First-principles data

PBEsol on HSE06 geometries gives an As-on-Al substitution in α-aluminium oxide in R-3c, No. 167 (charge +1, spin 1/2, about C3 symmetry, nucleus: Al with 6 O at 1.83 to 1.98 Å, 3.53 Å from the atom with the most spin, mean of 3 alike) (remark: this charge is never the stable one) an aluminum-27 nuclear quadrupole coupling eQV_zz/h of 2.62 MHz and an integrated spin magnetization in the atom's Voronoi volume of 0.002 electrons.